Formula	Space group	System	Theory	Remark	Result
WIr3	Pm-3m	Mo substituting for W, 1 in 8	vdW-DF3-opt2	-	average DOS within approximately ±0.4 eV of the Fermi level 0.798 states/eV per atom
Al$_8$IrHf$_2$	P4/mmm	-	r2SCAN+D3(BJ)-ATM	-	average DOS within approximately ±0.4 eV of the Fermi level 0.338 states/eV per atom
WLi$_2$F$_6$	P-31m	neutral W self-interstitial, cell size N$_{atoms}$ = 27	r2SCAN meta-GGA	doubtful: the average over energy may be far from the value at the Fermi level itself, and can even change the other way	average DOS within approximately ±0.4 eV of the Fermi level 0.500 states/eV per atom
Nb2SiSTe	P3m1	-	r2SCAN meta-GGA	-	average DOS within approximately ±0.4 eV of the Fermi level 0.359 states/eV per atom
Pt$_2$YLa	Amm2	-	GAM	-	average DOS within approximately ±0.4 eV of the Fermi level 0.731 states/eV per atom
RuN2	Pnnm	-	BEEF-vdW	-	average DOS within approximately ±0.4 eV of the Fermi level 0.508 states/eV per atom
Sn$_2$Ru	I4/mcm	-	PBEsol+SOC	-	average DOS within approximately ±0.4 eV of the Fermi level 0.686 states/eV per atom
Fe$_6$B$_2$Si	Immm	Os-for-Fe substitution (10-fold site), substituted fraction x = 1/24	DFT (PBEsol)	doubtful: the cells may be in different spin or electronic states, so their differences needn't come from the stated change	average DOS within approximately ±0.4 eV of the Fermi level 0.985 states/eV per atom; near-E$_F$ spin polarization -10.62 %; total spin magnetic moment of the cell 28.73 μ_B; largest atomic spin magnetic moment 1.827 μ_B
corundum-type Ti2O3	R-3c	Re substituting for Ti, 1 in 16	GFN1-xTB (tight binding)	-	average DOS within approximately ±0.4 eV of the Fermi level 1.462 states/eV per atom
Ni$_5$CuTe$_8$	I-4m2	Zn-for-Ni substitution (4-fold site), substituted fraction x = 1/10	BLYP	-	average DOS within approximately ±0.4 eV of the Fermi level 0.642 states/eV per atom
Ta4Mo3Ir	Pmmm	Hf substituting for Ta (next to 4 Ir and 4 Mo), 25% Hf	MGGAC	doubtful: the average over energy may be far from the value at the Fermi level itself, and can even change the other way	average DOS within approximately ±0.4 eV of the Fermi level 0.599 states/eV per atom
AlGa$_4$Pt$_3$La$_2$	P-4m2	-	HSE06 hybrid DFT	-	average DOS within approximately ±0.4 eV of the Fermi level 0.476 states/eV per atom
Pt$_2$FeTi	P4/mmm	Ni-for-Fe substitution, substituted fraction x = 1/8	r2SCAN meta-GGA	doubtful	average DOS within approximately ±0.4 eV of the Fermi level 0.458 states/eV per atom; near-E$_F$ spin polarization -64.76 %; total spin magnetic moment of the cell 13.06 μ_B; largest atomic spin magnetic moment 2.862 μ_B
Al$_3$RhY$_3$Ge$_2$	P-62m	-	r2SCAN meta-GGA	-	average DOS within approximately ±0.4 eV of the Fermi level 0.283 states/eV per atom
Al$_3$Au$_8$La$_3$	P-1	neutral Au antisite on the Al site (8-fold site), cell size N$_{atoms}$ = 28	vdW-DF2	-	average DOS within approximately ±0.4 eV of the Fermi level 0.538 states/eV per atom
NbTa$_2$CrC$_4$	R3m	Zr-for-Nb substitution, substituted fraction x = 1/4	HSE12	-	average DOS within approximately ±0.4 eV of the Fermi level 0.202 states/eV per atom; near-E$_F$ spin polarization -4.66 %; total spin magnetic moment of the cell 10.21 μ_B; largest atomic spin magnetic moment 2.563 μ_B
Nb$_3$S$_4$	P6$_3$/m	O-for-S substitution (6-fold site), substituted fraction x = 1/16	HSE06 hybrid DFT	-	average DOS within approximately ±0.4 eV of the Fermi level 0.346 states/eV per atom
Sn$_4$IrPd$_3$La$_2$	P-4m2	-	DFT (PBEsol)	-	average DOS within approximately ±0.4 eV of the Fermi level 0.594 states/eV per atom
Sn$_2$GeTe$_4$	P-1	Al-for-Sn substitution, substituted fraction x = 1/10	DFT (PBEsol)	-	average DOS within approximately ±0.4 eV of the Fermi level 0.369 states/eV per atom
Au$_2$NiSc$_3$	P4/mmm	Pt-for-Au substitution, substituted fraction x = 1/8	DFT-LDA	-	average DOS within approximately ±0.4 eV of the Fermi level 0.809 states/eV per atom
VTi$_3$Si$_8$	C2	Al-for-Si substitution (site 5 of 6), substituted fraction x = 1/24	rev-vdW-DF2	-	average DOS within approximately ±0.4 eV of the Fermi level 0.355 states/eV per atom
Ag$_3$Ba$_5$	Fmmm	In-for-Ag substitution (10-fold site), substituted fraction x = 1/12	DFT (PBEsol)	-	average DOS within approximately ±0.4 eV of the Fermi level 1.018 states/eV per atom
Zn$_6$PdCo	P4/mmm	-	r2SCAN+rVV10	-	average DOS within approximately ±0.4 eV of the Fermi level 0.474 states/eV per atom
IrSrSi	P2$_1$3	Ge-for-Si substitution, substituted fraction x = 1/8	r2SCAN+D3(BJ)-ATM	-	average DOS within approximately ±0.4 eV of the Fermi level 0.554 states/eV per atom